[WC] Al3Cu2RhSc3 in P-62m, hexagonal: electronic DOS in a window of about ±0.2 eV centered on the Fermi energy = 0.842 states/eV per atom
[revTPSS] IrCuO4 in Cmmm: electronic DOS in a window of about ±0.2 eV centered on the Fermi energy = 0.549 states/eV per atom, spin polarization P close to the Fermi level = 30.43 %, largest local spin magnetic moment μ_spin = 0.353 μB
[DFT (LDA)] CuPt-ordered AsIn2Sb in R3m, rhombohedral, at 2 GPa: electronic DOS in a window of about ±0.2 eV centered on the Fermi energy = 0.041 states/eV per atom
[DFT-r2SCAN] C2Sc2Ti in C2/m, monoclinic, on the lattice of Sc2MnC2: electronic DOS in a window of about ±0.2 eV centered on the Fermi energy = 0.564 states/eV per atom
[DFT-PBEsol] UAgP2 in I4/mmm: electronic DOS in a window of about ±0.2 eV centered on the Fermi energy = 1.492 states/eV per atom, spin polarization P close to the Fermi level = 63.45 %, shear modulus (VRH average) = 58.01 GPa, VRH Young's modulus = 149.3 GPa, c11 = 212.9 GPa, c12 = 82.16 GPa
[MS-B86bl] Co4Ni in Immm: electronic DOS in a window of about ±0.2 eV centered on the Fermi energy = 0.865 states/eV per atom, spin polarization P close to the Fermi level = -68.64 %, largest local spin magnetic moment μ_spin = 1.846 μB
[vdW-DF2] Ca2CoPdZn in Imm2, orthorhombic, on the lattice of Ca2IrPdZn: electronic DOS in a window of about ±0.2 eV centered on the Fermi energy = 0.605 states/eV per atom, spin polarization P close to the Fermi level = -17.55 %, largest local spin magnetic moment μ_spin = 0.243 μB
[r2SCAN-L] Fe3Mn2Ni in C2/m, monoclinic, at 9 GPa: electronic DOS in a window of about ±0.2 eV centered on the Fermi energy = 0.996 states/eV per atom, spin polarization P close to the Fermi level = -8.12 %, largest local spin magnetic moment μ_spin = 1.640 μB
[DFT-PBEsol] PdGe in P63/mmc: electronic DOS in a window of about ±0.2 eV centered on the Fermi energy = 0.532 states/eV per atom, average band velocity magnitude at EF = 6.612 10⁵ m/s, shear modulus (VRH average) = 26.30 GPa, VRH Young's modulus = 74.32 GPa, ΔE (vs. Pnma phase) = 114.6 meV/atom, Poisson's ratio (Voigt–Reuss–Hill average) = 0.413
[SOGGA] Co2MnPt in Pmmm, orthorhombic (remark: not the ground state): electronic DOS in a window of about ±0.2 eV centered on the Fermi energy = 1.573 states/eV per atom, average band velocity magnitude at EF = 2.183 10⁵ m/s, spin polarization P close to the Fermi level = 3.04 %, largest local spin magnetic moment μ_spin = 1.422 μB, M_orb for the most magnetic atomic species = 0.002 μB
[HSE12] AsPd5V in P4/mmm, tetragonal (remark: doubtful: the cell isn't fully relaxed): electronic DOS in a window of about ±0.2 eV centered on the Fermi energy = 0.235 states/eV per atom, spin polarization P close to the Fermi level = 39.74 %, largest local spin magnetic moment μ_spin = 2.229 μB
[TM] Co5Ta3 in Cmmm, orthorhombic, -3.6% uniaxial strain along [010], other dimensions held: electronic DOS in a window of about ±0.2 eV centered on the Fermi energy = 0.904 states/eV per atom
[DFT-PBEsol] RuCoNi2 in Imm2: electronic DOS in a window of about ±0.2 eV centered on the Fermi energy = 1.500 states/eV per atom, average band velocity magnitude at EF = 2.192 10⁵ m/s, spin polarization P close to the Fermi level = -11.27 %, largest local spin magnetic moment μ_spin = 1.520 μB
[DFT-HSE06] Au2Pb5 in R-3m, rhombohedral, at 0.5 GPa: electronic DOS in a window of about ±0.2 eV centered on the Fermi energy = 0.425 states/eV per atom
[GAM] AgClNa2 in Cmcm, orthorhombic: electronic DOS in a window of about ±0.2 eV centered on the Fermi energy = 0.169 states/eV per atom
[GFN1-xTB (tight binding)] MoPtSe4 in C2/m, monoclinic (remark: doubtful: it relaxed to a cell whose proportions differ from the given one's by over 8%): electronic DOS in a window of about ±0.2 eV centered on the Fermi energy = 0.771 states/eV per atom
[DFT-PBEsol] AgIn4Pt2 in R-3m, rhombohedral, on the lattice of Ni2AgIn4: electronic DOS in a window of about ±0.2 eV centered on the Fermi energy = 0.394 states/eV per atom, shear modulus (VRH average) = 15.53 GPa, VRH Young's modulus = 45.09 GPa, c11 = 154.5 GPa, c12 = 152.0 GPa, c13 = 143.2 GPa
[HSE03] PtS4Ta in P2/m, monoclinic, at 0.5 GPa: electronic DOS in a window of about ±0.2 eV centered on the Fermi energy = 0.465 states/eV per atom
[DFT-PBEsol] Mg2Ni2Si3 in C2/m, +2% uniaxial strain along [100], other dimensions held: electronic DOS in a window of about ±0.2 eV centered on the Fermi energy = 0.302 states/eV per atom, strain energy per atom = 3.182 meV/atom, uniaxial stress (tension positive) = 3.676 GPa
[PBEsol+SOC] rock salt LaP: electronic DOS in a window of about ±0.2 eV centered on the Fermi energy = 0.119 states/eV per atom
[OFR2] β-CNb2, at 3 GPa: electronic DOS in a window of about ±0.2 eV centered on the Fermi energy = 0.428 states/eV per atom
[DFT-PBEsol] hcp Pt: electronic DOS in a window of about ±0.2 eV centered on the Fermi energy = 1.796 states/eV per atom
[DFT-r2SCAN] Ag3AuPd4Pt in Imm2, orthorhombic, +2.25% shear strain between [001] and [100]: electronic DOS in a window of about ±0.2 eV centered on the Fermi energy = 0.502 states/eV per atom, strain energy per atom = 1.760 meV/atom, stress in shear = 1.610 GPa
[WC] Pd5Pt2 in C2/m, monoclinic: electronic DOS in a window of about ±0.2 eV centered on the Fermi energy = 2.020 states/eV per atom
[DFT-PBEsol] ScZr8 in P6/mmm, hexagonal: electronic DOS in a window of about ±0.2 eV centered on the Fermi energy = 0.700 states/eV per atom, shear modulus (VRH average) = 52.21 GPa, VRH Young's modulus = 132.8 GPa, c11 = 179.2 GPa, c12 = 66.71 GPa, c13 = 43.29 GPa
[LAK] β-Cr2N, at 8 GPa: electronic DOS in a window of about ±0.2 eV centered on the Fermi energy = 0.976 states/eV per atom
[PBEsol+SOC] Co4Ga2MgTa in P4/mmm, tetragonal, +2.25% uniaxial strain along [110]: electronic DOS in a window of about ±0.2 eV centered on the Fermi energy = 0.644 states/eV per atom, largest local spin magnetic moment μ_spin = 0.282 μB, maximum absolute m_orb over all atomic sites = 0.015 μB
[rSCAN] Co5Cu4 in I4/mmm, tetragonal: electronic DOS in a window of about ±0.2 eV centered on the Fermi energy = 0.623 states/eV per atom, spin polarization P close to the Fermi level = -58.96 %, largest local spin magnetic moment μ_spin = 1.906 μB
[DFT (LDA)] SnTe in I4/mmm, tetragonal: electronic DOS in a window of about ±0.2 eV centered on the Fermi energy = 0.189 states/eV per atom, average band velocity magnitude at EF = 5.002 10⁵ m/s
[N12] Co2Mn2NiPdPt2 in C2/m, monoclinic: electronic DOS in a window of about ±0.2 eV centered on the Fermi energy = 1.181 states/eV per atom, spin polarization P close to the Fermi level = -40.88 %, largest local spin magnetic moment μ_spin = 3.392 μB
[TASK] CrCo4Ga3 in P4/mmm, at 4 GPa: electronic DOS in a window of about ±0.2 eV centered on the Fermi energy = 0.499 states/eV per atom, spin polarization P close to the Fermi level = 54.40 %, largest local spin magnetic moment μ_spin = 2.138 μB
[DFT-r2SCAN] Sb3Al2P3As2 in R3m: electronic DOS in a window of about ±0.2 eV centered on the Fermi energy = 0.297 states/eV per atom